DFT results

TaMoN (space group #129); DFT (LDA); density of states within about 0.2 eV of the Fermi energy: 0.269 states/eV per atom
WSiC₂(11-20) surface (space group #156), 4.6 Å thick film; DFT (LDA); density of states within about 0.2 eV of the Fermi energy: 0.426 states/eV per atom
SnCuO₂ (space group #99), 2D sheet, 4L; PBE+D3 (remark: doubtful); density of states within about 0.2 eV of the Fermi energy: 0.307 states/eV per atom
Ag₃As(0001) surface (space group #194), 9.6 Å thick film; DFT (r2SCAN); density of states within about 0.2 eV of the Fermi energy: 0.399 states/eV per atom
D022 TiAl3 (space group I4/mmm); DFT-PBE; density of states within about 0.2 eV of the Fermi energy: 0.418 states/eV per atom; average Fermi velocity: 4.736 10⁵ m/s
L12 Fe₃Pt(111) surface (space group #221), 8.6 Å thick film; revPBE; density of states within about 0.2 eV of the Fermi energy: 1.202 states/eV per atom; spin polarization P close to the Fermi level: -78.65 %; highest spin moment of any atom: 2.871 Bohr magnetons
WMo2 (space group P-3m1), (11-20) surface, 9.0 Å film; DFT-PBE (remark: doubtful); density of states within about 0.2 eV of the Fermi energy: 0.849 states/eV per atom
MoSi₂C₃(010) surface (space group #44), 19.2 Å thick film; DFT-PBEsol; density of states within about 0.2 eV of the Fermi energy: 0.408 states/eV per atom
WC (space group P63/mmc); WC; density of states within about 0.2 eV of the Fermi energy: 0.280 states/eV per atom
face-centered cubic Li(001) surface, 4.3 Å thick film; DFT (LDA); density of states within about 0.2 eV of the Fermi energy: 0.595 states/eV per atom
α-Zr; RPBE; density of states within about 0.2 eV of the Fermi energy: 1.015 states/eV per atom
YIn₃, film, in (111) orientation,, with a thickness of about 10 Å; DFT-PBE (remark: doubtful); density of states within about 0.2 eV of the Fermi energy: 0.483 states/eV per atom
face-centered tetragonal In(100) surface, 13.4 Å thick film; DFT-PBEsol; density of states within about 0.2 eV of the Fermi energy: 0.462 states/eV per atom
LaFeGe₃(100) surface (space group #107), 4.3 Å thick film; DFT-PBEsol; density of states within about 0.2 eV of the Fermi energy: 0.785 states/eV per atom; spin polarization P close to the Fermi level: -51.46 %; highest spin moment of any atom: 2.129 Bohr magnetons
ZnAl (space group R-3m), (11-20) surface, 4.3 Å film; DFT-PBE (remark: doubtful: the k-mesh, or the interpolation on it, may be too coarse); density of states within about 0.2 eV of the Fermi energy: 0.425 states/eV per atom
CuO(101) surface (space group #131), 5.0 Å thick film; rev-vdW-DF2; density of states within about 0.2 eV of the Fermi energy: 0.596 states/eV per atom
Pd (space group Fm-3m), (111) surface, 4.5 Å film; DFT-PBEsol; density of states within about 0.2 eV of the Fermi energy: 2.377 states/eV per atom
Nb3Mo4 (space group C2/m); DFT-PBE; density of states within about 0.2 eV of the Fermi energy: 0.540 states/eV per atom
Ti₅VC₆(010) surface (space group #12), 13.6 Å thick film; DFT-PBEsol; density of states within about 0.2 eV of the Fermi energy: 0.310 states/eV per atom
B20 MnSi(001) surface, 8.9 Å thick film; DFT-PBEsol; density of states within about 0.2 eV of the Fermi energy: 0.567 states/eV per atom; spin polarization P close to the Fermi level: -38.51 %; highest spin moment of any atom: 2.553 Bohr magnetons
CoNi₂Al₃ (space group #164); DFT-PBE; density of states within about 0.2 eV of the Fermi energy: 0.644 states/eV per atom
HfZrZn(110) surface (space group #107), 11.4 Å thick film; DFT (LDA); density of states within about 0.2 eV of the Fermi energy: 1.006 states/eV per atom
CuTe(110) surface (space group #225), 3.8 Å thick film; DFT-PBEsol; density of states within about 0.2 eV of the Fermi energy: 1.099 states/eV per atom
ThCr2Si2-type BaPd2As2 (space group I4/mmm), (100) surface, 8.9 Å film; LDA+SOC; density of states within about 0.2 eV of the Fermi energy: 0.411 states/eV per atom